Calculated properties

Interstitial Lu in LuSi (space group Cmcm) was studied in RPBE + transition-state theory with r2SCAN vibrations (remark: the same calculation in r2SCAN missed its lab check on diffusion in compounds; its lowest form is Lu on Si's site plus Si interstitial), where its log10(D$_{defect}$,a / cm² s⁻¹) at 300 °C equals -13.9.
An O atom (bonded to 3 Ga; 3.47 Å from the defect) at an O vacancy holding two H (charge 0; as two H on metals; the missing O was bonded to 2 Ga and 1 Zn; nearest metals Ga at 1.7 Å, Ga at 1.9 Å, Zn at 2.0 Å, Ga at 3.0 Å and Ga at 3.2 Å) in amorphous Ga-Zn oxide (Ga:Zn = 5:1) was studied in LAK on r2SCAN geometries (remark: such values missed their lab check; a learned potential made the glass), where its C_Q(¹⁷O) equals 4.53 MHz.
Within DFT (r2SCAN), a Ga atom (bonded to 4 O; 3.90 Å from the defect) at an O vacancy (charge +2; the missing O was bonded to 2 In and 1 Zn; nearest metals In at 2.4 Å, Zn at 2.5 Å, In at 2.6 Å, In at 3.3 Å and In at 3.6 Å) in amorphous In-Ga-Zn-O (In:Ga:Zn = 10:1:1) (remark: not checked against measurements; a learned potential made the glass; the structure isn't a minimum in HSE06; includes a lasting rearrangement of the glass; without the cell's charged background, about 0.2 eV higher per unit of positive charge; with the core hole its sign may differ) is found to have a Ga 1s XPS binding energy shift (initial-state approximation) referenced to the mean of all Ga sites in the defect-free film of -0.21 eV and a Ga 1s binding energy shift without final-state effects, relative to the same atom in the absence of the defect of 0.10 eV.
the wet-etch step in which aqueous OH⁻ breaks the Ge-Si bond of the SiGe cluster model GeH$_2$(SiH$_3$)-SiH$_3$ (plus 4 explicit H2O, etchant conc. 1 M, proceeding associatively on a path other than the lowest found) was studied in r2SCAN-D4/SMD//B3LYP-D4 (remark: this method missed its lab check; ωB97M-V's barriers for Ge and SiGe are far above those from measured etch rates), where its largest free energy barrier at 25 °C measured from the reactants or any preceding minimum equals 123.4 kJ/mol.
An O atom (bonded to 3 In and 1 Zn; 2.80 Å from the defect) at an O vacancy with one H 2.1 Å away (charge -1; as H on metal; the missing O was bonded to 3 In; the metals nearest to the vacant site are In at 1.8 Å, In at 2.1 Å, In at 2.5 Å, In at 3.7 Å and In at 3.7 Å) in amorphous In-Ga-Zn-O (In:Ga:Zn = 3:1:2) was studied in DFT (r2SCAN) (remark: not checked against measurements; a learned potential made the glass; the structure isn't a minimum in HSE06; it may ionize in a larger cell; metals trap two of the electrons, and in HSE06 such forms are almost never as stable as charge +1; without the cell's charged background, about 0.2 eV higher per unit of positive charge; with the core hole its sign may differ), where its O 1s XPS binding energy shift (initial-state approximation) referenced to the mean of all O sites in the defect-free film equals 0.03 eV and its O 1s binding energy shift without final-state effects, relative to the same atom in the absence of the defect equals 0.11 eV.
Dissolved Rh in NiSi (space group Pnma) (rich limits set by the pure elements or spontaneous vacancies, ignoring other compounds) was studied in RPBE on r2SCAN geometries (remark: not checked against measurements), where its Q$_{int}$ (equilibrium, Ni-rich, from the most stable site) equals 3.23 eV and its Q$_{int}$ (equilibrium, Si-rich, from the most stable site) equals 4.15 eV.
Within r2SCAN+rVV10//rev-vdW-DF2, the reaction Rh(CH2CHCHCH2)(Cp)* → Rh(CH2CHCCH2)(Cp)* + H* on Rh(211) precovered with 1.7 (Cp) per nm² (1.78 nm² cell) (remark: the same calculation in rev-vdW-DF2 missed its lab check on clean surfaces' barriers; the layer rearranges into a higher form than its reference, and a lower one may exist; the search may have missed a lower arrangement of the layer; the slab's lower magnetic state isn't used; it binds differently on the clean surface) is found to have a TS energy shift, covered minus clean surface, gas-referenced of 0.66 eV.
The Ga knock-on in GaN (space group P6$_3$mc) (wz structure, 4 N nearest neighbours, 192 atoms at 0 K, kick direction [-0.52 1 -0.48 0.13], angular offset 41° from a neighbour bond, impact parameter 0.5 Å relative to the Ga atom 3.2 Å along the path, one simulation with 46.9 eV kinetic energy given to the PKA) was studied in r2SCAN molecular dynamics, where its time of maximum potential energy equals 114.7 fs, its recoil atom displacement at peak potential energy equals 2.69 Å, its d$_{min}$(Ga–Ga) reached in the cell equals 1.52 Å, its Ga–N distance of closest approach in the simulation cell equals 1.51 Å and its d$_{min}$(N–N) reached in the cell equals 1.25 Å.
Within harmonic transition-state theory on optB88-vdW//rev-vdW-DF2, the reaction Ru(CH2CHCHCH2)(PhEt)* → Ru(CH2CHCHCH2)* + PhEt* on Ru(0001) precovered with 5.0 O per nm² (1.59 nm² cell, PhEt: ethylbenzene) (remark: the same calculation in rev-vdW-DF2 missed its lab check on clean surfaces' barriers; may be too fast, as any rise to the separated fragments isn't counted) is found to have a log10 of the reactive sticking coefficient at 300 °C, neglecting site blocking by the layer of 0.0.
Within r2SCAN molecular dynamics, the recoil ejection of ZnCl from the surface of originally bare wurtzite ZnO(10$\bar{1}$0) on which O has been replaced by 2 Cl at 0.7 per nm² (7.225 eV recoil along the outward surface normal applied to ZnCl as a unit, bridging ligands included, 2 Zn-O, 1 Zn-Cl and 1 Cl-Zn surface bonds, Zn 1.71 Å beneath the topmost atom, 1.34 nm² supercell, T = 0 K, single MD trajectory) (remark: may be off, as the trajectory didn't conserve energy well) is found to have a potential energy change at 202.6 fs of 5.57 eV and a potential energy change at 271.6 fs of 4.72 eV.
Within LAK on r2SCAN geometries, an O atom (bonded to 2 In and 1 Zn; 3.64 Å from the defect) at an O vacancy (charge 0; the missing O was bonded to 3 In and 1 Zn; nearest metals Zn at 1.6 Å, In at 2.1 Å, In at 2.3 Å, In at 2.8 Å and In at 2.9 Å) in amorphous In-Ga-Zn-O (In:Ga:Zn = 5:1:6) (remark: such values missed their lab check; a learned potential made the glass) is found to have a C_Q(¹⁷O) of 4.03 MHz.
The ligand transfer F* + Zn(C2H5)2 → C2H5* + ZnF(C2H5), which hands C2H5 to a top Al atom (originally bonded to 4 F and 2 O) on amorphous-state AlOF (in-plane supercell area: 1.39 nm2) was studied in RPBE//r2SCAN+rVV10 (remark: not checked against measurements; one site of one small amorphous model; the ligand ends on another atom; the starting site has a lower form), where its reaction energy from the most strongly bound state found to the separated products equals 1.51 eV.
One HCl molecule in TiSi$_2$O$_6$ with an amorphous structure (site of lowest insertion energy in one supercell, nearest atom of the unperturbed glass 2.75 Å from its center, tightest contact H–O 1.65 Å, thermal motion neglected) was studied in r2SCAN+rVV10 (remark: a learned potential made the glass; bonds of the glass change; for the intact gas, which may also react with the glass), where its q$_{Bader}$(molecule) equals -0.01 e, its bond length of the molecule equals 1.330 Å, its maximum atomic displacement of the glass equals 0.65 Å and its distortion energy of the glass matrix equals 0.28 eV.
Within collision-limit rate theory on ωB97M-V//ωB97X-D3(BJ), the gas-phase conversion of Rh(NH$_2$)Cl$_2$ to Rh(NH$_2$)$_2$Cl via protonolysis by NH$_3$ with release of HCl (remark: this method missed its lab check on rates; no saddle was found, and the real rate may be far lower; needs a change of spin, so may be far slower; the pair may be trapped as a complex; a second search found a slower path, over a saddle) is found to have a log10 of an upper bound on the reaction probability per collision (100 °C, singlet path, high-pressure limit) of -7.2, a log10 of an upper bound on the reaction probability per collision (200 °C, singlet path, high-pressure limit) of -5.9, a log10 of an upper bound on the reaction probability per collision (300 °C, singlet path, high-pressure limit) of -5.0 and a log10 of an upper bound on the reaction probability per collision (400 °C, singlet path, high-pressure limit) of -4.4.
antipolar Pbca-HfO$_2$ with 6.25% of the host cations replaced by lutetium and 1.56% of the oxygen sites left vacant to compensate (epitaxially strained to the (001) plane of the polar phase at -2% biaxial strain, in its own lowest-energy orientation, single Hf$_{30}$Lu$_2$O$_{63}$ SQS) was studied in r2SCAN+rVV10 (remark: not checked against measurements), where its pseudocubic lattice parameter, shortest axis equals 4.929 Å, its intermediate axis length of the pseudocubic unit cell equals 5.134 Å and its maximum pseudocubic lattice parameter equals 5.238 Å.
CH$_3$OH(ads) → CH$_3$O(ads) + H(ads) on Al-terminated Ni$_2$Al$_3$(10$\bar{1}$1) was studied in rev-vdW-DF2, where its TS O···H distance (bond cleavage) equals 1.28 Å, its magnitude of the imaginary vibrational wavenumber at the saddle point, slab kept rigid equals 1325 1/cm, its Bader charge on the adsorbate in the transition state (net) equals -0.78 e and its ZPE correction to the forward barrier equals -0.18 eV.